{"formula": "Si0.5Ge0.5(100)-(2×1), with one Cl on each dimer atom", "case": "etch step (*Ge)2(*GeCl)SiCl → the surface without it + SiCl2(g) (SiCl2 leaving, with its neighbour's Cl), at the Si that starts bonded to Cl at 2.04, Ge at 2.38, Ge at 2.39 and Ge at 2.46 Å, whose 2.39 Å bond breaks, whose 2.38 Å bond breaks, whose 2.46 Å bond breaks, 1.22 nm² cell", "xc": "r2SCAN+rVV10", "remark": "for the first to leave a perfect terrace; one random arrangement of the alloy", "change in the cell's outward dipole (after the step, with any gaseous product gone, from the surface before the step) [e Å]": 0.10}
{"formula": "amorphous TiO2 with 4.1 OH/nm²", "case": "reaction [C4H9S]* + MoO2Cl2 → Cl* + [C4H9S]MoO2Cl at a full inhibitor layer of butanethiol (bound by BuSH + OH* → C4H9S* + H2O; 2.7 per nm²), less one molecule per cell,, 10 Pa gas pressure, 1.46 nm² cell", "xc": "transition-state theory on HSE06-D3(BJ)//r2SCAN+rVV10", "remark": "not checked against measurements; no saddle was found; one patch of a glass that a learned potential made; the products lie above the transition state; with estimated vibrations", "log10 of the reaction probability per collision (400 °C)": 0.0}
{"formula": "am-InGaZnO4", "case": "In atom (bonded to 5 O; 3.13 Å from the defect) at an O vacancy holding one H (charge +1; as H on metal; the missing O was bonded to 3 In; nearest metals In at 2.0 Å, In at 2.1 Å, In at 2.3 Å, Zn at 3.1 Å and In at 3.1 Å)", "xc": "r²SCAN", "remark": "such values missed their lab check, which had only other elements; a learned potential made the glass", "quadrupole coupling C_Q of ¹¹⁵In [MHz]": 201, "field-gradient asymmetry η": 0.76}
{"formula": "F_i in a-In-Zn-O (In:Zn = 1:5)", "case": "fluoride site in the -1 state, F bound to 2 In (2.13, 2.38 Å), E_F at the CB edge, ref. ½F2", "xc": "r²SCAN", "remark": "a learned potential made the glass; not checked against measurements; one site in one model", "formation energy (charge -1) [eV]": -3.31}
{"formula": "H2Se on unpassivated, bare Rh(111)", "case": "coverage 1.01 per nm², reacted: split into Se (on Rh) and 2 × H (on Rh), 2 Se-H bonds opened", "xc": "rev-vdW-DF2", "remark": "the same calculation in r2SCAN+rVV10 missed its lab check; other products may be lower", "reactive adsorption energy from the gas (negative if exothermic) [eV]": -3.73}
{"formula": "isolated Ca⁰–Sc⁰ atom pair", "case": "lowest-energy state found, zero impact parameter, as a function of c.m. collision energy", "xc": "scalar-relativistic ωB97M-V", "remark": "not checked against measurements", "distance of closest approach (at 1 eV) [Å]": 2.500, "distance of closest approach (at 3 eV) [Å]": 2.006, "distance of closest approach (at 10 eV) [Å]": 1.595, "distance of closest approach (at 30 eV) [Å]": 1.286, "distance of closest approach (at 100 eV) [Å]": 0.962, "distance of closest approach (at 300 eV) [Å]": 0.719}
{"formula": "molybdenum monophosphide", "sg": "P-6m2", "case": "freestanding (10-10) thin film (t = 1.68 nm), 12 atomic layers thick, inequivalent surfaces, P termination on top, current in the [1-210] direction at 300 K", "xc": "r²SCAN", "remark": "not checked against measurements", "ballistic conductance per width (Fermi level shifted by -0.2 eV) [G₀/nm]": 11.7, "ballistic conductance per width (Fermi level shifted by -0.1 eV) [G₀/nm]": 12.0, "ballistic conductance per width (Fermi level shifted by +0.1 eV) [G₀/nm]": 11.5, "ballistic conductance per width (Fermi level shifted by +0.2 eV) [G₀/nm]": 11.3}
{"formula": "the gas-phase dissociative electron attachment e⁻ + CI2 → CI + I⁻", "xc": "B2GP-PLYP-D3(BJ)//ωB97X-D3(BJ)", "remark": "not checked against measurements", "thermochemical threshold energy at 0 K [eV]": -0.83}
{"formula": "gas-phase reaction AlH(CH3)2 → Al(CH3)2 + H", "xc": "a collision-limit estimate on r2SCAN-D4//PBE0-D3(BJ) with Lindemann falloff", "remark": "not checked against measurements", "log10 of an upper bound on the rate constant in s⁻¹ (300 °C, in 100 Pa of N2)": -14.6}
{"formula": "clean Si(001)-2×1, strained by +1.5% in its plane", "case": "reaction As (adatom) + Si (top layer) → As (top layer) + Si (adatom) (an adatom's exchange into the top layer), 2.44 nm² cell", "xc": "transition-state theory on RPBE//r2SCAN+rVV10", "remark": "not checked against measurements; a bare dimer is flat rather than buckled in some state; a structure isn't fully relaxed; on this stretched face a flat dimer may be lower; the path was followed in a higher electronic state", "log10 of the rate constant of crossing the barrier in s⁻¹ (400 °C)": 3.3, "log10 of the rate constant of crossing the barrier in s⁻¹ (600 °C)": 5.5, "log10 of the rate constant of crossing the barrier in s⁻¹ (800 °C)": 6.9, "log10 of the rate constant of crossing the barrier in s⁻¹ (1000 °C)": 7.9}
{"formula": "α-quartz silicon(IV) oxide", "case": "Se_O, charge +1, spin 1/2, about C1 symmetry, nucleus: Si with 3 O at 1.58 to 1.59 Å and 1 Se at 2.28 Å, 2.28 Å from the atom with the most spin, mean of 2 alike", "xc": "r2SCAN on HSE06 geometries", "remark": "the isotropic part lacks core polarization", "isotropic ²⁹Si hyperfine coupling a [MHz]": 22.7, "axial ²⁹Si hyperfine coupling b (A∥ = a + 2b) [MHz]": 0.78}
{"formula": "am-In2O3", "case": "In atom (bonded to 6 O; 3.99 Å from the defect) at an O vacancy holding one H (charge +1; as H on metal; the missing O was bonded to 4 In; nearest metals In at 2.0 Å, In at 2.5 Å, In at 2.6 Å, In at 3.0 Å and In at 3.7 Å)", "xc": "HSE06 on r2SCAN geometries", "remark": "such values missed their lab check, which had only other elements; a learned potential made the glass", "quadrupole coupling C_Q of ¹¹⁵In [MHz]": -226}
{"formula": "Si(111) whose top-layer Si atoms each carry one H", "case": "etch step (*Si)3SiF + F(g) → (*Si)2SiF2 + *Si• (F• breaking the Si-Si back bond), lateral cell area of 1.15 nm²", "xc": "RPBE//r2SCAN+rVV10", "remark": "r2SCAN+rVV10 missed its lab check on barriers; a barrierless path may exist; its electronic state is in doubt; semilocal DFT tends to lower or remove radicals' barriers; the etchant has already bound at the start; the saddle covers only part of the step; the saddle may be that of another motion", "reverse barrier (from an intermediate) [eV]": 0.72}
{"formula": "In-Ga-Zn oxide (amorphous, 3:1:2 metal atomic ratio)", "case": "Ga atom (bonded to 5 O; 2.43 Å from the defect) at an O vacancy holding two H (charge +2; as one H on metal and a hydroxyl; the missing O was bonded to 2 In and 1 Ga; nearest metals In at 2.1 Å, In at 2.4 Å, Ga at 2.4 Å, Ga at 3.2 Å and Zn at 3.5 Å)", "xc": "r²SCAN", "remark": "not checked against measurements; a learned potential made the glass; without the cell's charged background, about 0.2 eV higher per unit of positive charge; with the core hole its sign may differ", "initial-state Ga 1s binding-energy shift (relative to its element's mean in the defect-free film) [eV]": 0.15, "initial-state Ga 1s binding-energy shift (relative to the same atom without the defect) [eV]": 0.29}
{"formula": "SiH2CH3* dissociation into SiHCH3* + H* on ScSi(010) (Sc/Si termination, c < a < b setting)", "xc": "rev-vdW-DF2", "remark": "the program warned about an electronic state", "Si-H distance in the transition state (breaking bond) [Å]": 2.17, "magnitude of the transition state's imaginary frequency (rigid slab) [cm-1]": 211, "net Bader charge on the adsorbate in the transition state [e]": -1.11, "zero-point correction to the forward barrier [eV]": -0.10}
{"formula": "a 4-atom Fe cluster on monolayer WSe2", "case": "unreacted with the surface", "xc": "HSE06+D3(BJ)//r2SCAN+rVV10", "remark": "the same calculation in r2SCAN+rVV10 missed its lab check; the flat form isn't level", "energy of the heaped or upright form less the flat-lying form [eV]": -0.30}